First-principles data

[GGA-PBEsol] diamond cubic Si (space group Fd-3m), (001) surface, 8.2 Å film, hydrogen-capped: ionization energy = 5.13 eV